Computed values

* GaN, Fe_Ga-Sn_Ga pair, charge +1, spin 5/2, about Cs symmetry: HSE06 total net spin on iron atoms 4.13 electrons, total net spin on gallium atoms 0.10 electrons, total net spin on nitrogen atoms 0.76 electrons, total net spin on tin atoms 0.01 electrons